interstitial F in amorphous InGaZnO4 (cooled at 3 K/ps), Fermi level at the conduction band minimum, against ½F2; HSE06 (relaxed in HSE06) (remark: a learned potential made the glass; not checked against measurements); standard deviation over sites of the formation energy (charge -1) 0.21 eV